Computed values

The (100) surface of Pd8CuIn2 (C2/m) (13.3 Å film) was studied in HSE06, where its WF equals 4.36 eV.

Within r²SCAN+SOC, a CaSi4Sr(100) slab (I-4m2) (8.6 Å film) is found to have a WF of 3.22 eV.

Within LDA, a (100) film of Rh2Ge (about 11 Å thick, with Au for the outermost Rh) is found to have a WF of 4.93 eV.

a Ba2CuZn(110) slab (Amm2) (9.8 Å film) was studied in v2-sregTM, where its WF equals 2.49 eV.

The (100) surface of AmOCl (P4/nmm) (7.9 Å film) was studied in PBEsol (remark: doubtful), where its WF equals 4.14 eV.

Within BLYP, a CoGe2(101) slab (I4/mcm) (5.6 Å film) is found to have a WF of 4.08 eV.

Within r2SCAN, an AgAl2Ni(110) slab (P4/mmm) (10.2 Å film) is found to have a WF of 4.68 eV.

Within SCAN+rVV10, the (11-20) surface of BaYPd2Ga2 (P-3m1) (9.0 Å film) is found to have a WF of 3.25 eV.

Within HSE06, the (100) surface of TiRhPtAu (I-4m2) (5.9 Å film) is found to have a WF of 4.66 eV.

Within HSE06, a (110)-oriented film of In2LaY3 (about 9 Å thick ({10-10} on the underlying hexagonal axes), with Al for the outermost In) is found to have a WF of 3.48 eV.

Within HSE06, a GeHf2NiSi(010) slab (C2/m) (7.7 Å film) is found to have a WF of 4.36 eV.

Within r2SCAN, the (101) surface of RhCu4Zn5 (P4/mmm) (11.6 Å film) is found to have a WF of 4.30 eV.

Within r2SCAN, an Au3Pd4Ti4(001) slab (I4/mmm) (15.7 Å film) is found to have a WF of 4.87 eV.

Within HSE06, a (110)-oriented film of AlFeHfRh (about 9 Å thick, with Tl for the outermost Al) (remark: doubtful) is found to have a WF of 4.11 eV.

Within PBEsol, the (110) surface of Hf3MnIr2 (P4/mmm) (9.2 Å film) is found to have a WF of 4.19 eV.

The (110) surface of Sr5AgZn4 (P4/mmm) (8.1 Å film) was studied in PBEsol, where its WF equals 2.77 eV.

Within MS-B86bl, a L21 CuNi2Sb(110) slab (6.3 Å film) is found to have a WF of 4.51 eV.

an AuInPd4(100) slab (C2/m) (12.6 Å film) was studied in PBEsol, where its WF equals 4.66 eV.

The (001) surface of HfZr2C3 (I4/mmm) (13.9 Å film) was studied in HSE06, where its WF equals 4.09 eV.

A (10-10)-oriented film of GeNi6Zn2 (about 12 Å thick (on the ordered crystal's own axes), with Pd for the outermost Ni) was studied in HSE06, where its WF equals 4.66 eV.

The (11-20) surface of LiReO3 (R3c) (10.1 Å film) was studied in r2SCAN, where its WF equals 4.69 eV.

a Co3Ni3Pt(10-10) slab (P63/m) (11.5 Å film) was studied in r²SCAN+rVV10, where its WF equals 4.59 eV.

Within r2SCAN, an AlNi2Pt3(010) slab (Cmmm) (17.4 Å film) (remark: doubtful) is found to have a WF of 5.05 eV.

The (100) surface of LaAu2Zn2 (I4/mmm) (8.2 Å film) was studied in HSE06, where its WF equals 3.61 eV.